Computed values

Fr2PdH4 in No. 139
functional: PET-MAD-S 1.6 (machine-learned potential)
lowest Γ-point phonon frequency excluding acoustic modes (imaginary reported as negative): 34.13 1/cm

IrPtNi3Al5 in No. 99, +2.4% isotropic strain within the (001) plane
functional: DFT-LDA
density of states N(E) averaged over approximately EF ± 0.2 eV: 0.357 states/eV per atom

Mn6FeGaO2 in Fm-3m, on the lattice of Mn6FeGaN2
functional: vdW-DF-cx
net magnetization: 0.0 μB per atom

BiSbTe in No. 129
functional: PET-OMat-S (machine-learned potential)
lowest Γ-point phonon frequency excluding acoustic modes (imaginary reported as negative): -40.90 1/cm

ScBi2FeO6 in No. 148
functional: vdW-DF-C09
net magnetization: 0.5 μB per atom

MoIrCu2Al2 in Fmm2
functional: optB88-vdW
ΔHf: -0.1 eV atom⁻¹

body-centered cubic Nb, +1.6% isotropic strain within the (110) plane
functional: HSE
density of states N(E) averaged over approximately EF ± 0.2 eV: 1.238 states/eV per atom
mean carrier speed at the Fermi energy: 6.590 10⁵ m/s
ΔE vs. the undeformed cell: -0.174 meV/atom
mean in-plane stress (negative in compression): -1.174 GPa

Hf2ZrTiSe8 in P2, +0.8% biaxial strain in the (100) plane
functional: rev-vdW-DF2
ΔE vs. the undeformed cell: 1.047 meV/atom
mean in-plane stress (negative in compression): 0.988 GPa